DFT results

[DFT-PBEsol] SiIn [Fm-3m]: electronic density of states at the Fermi level N(EF) = 0.487 states/eV per atom, average Fermi velocity = 12.48 10⁵ m/s
[PET-MAD-S 1.6 (machine-learned potential)] WC-type NW, +3.6% uniaxial strain parallel to [11̄00] (remark: without LO-TO splitting): highest phonon wavenumber at q = 0 (without LO–TO splitting) = 446 cm^-1
[PBE+U] orthorhombic FeNaO₄Sn [Pmc2₁]: calculated lowest unoccupied minus highest occupied band energy on the Brillouin-zone sampling grid (can exceed the band gap, 0 if smaller than 0.1 eV) = 1.89 eV
[DFT-PBE] W2Ga3 [P4/m]: DOS within ~0.2 eV of EF = 0.492 states/eV per atom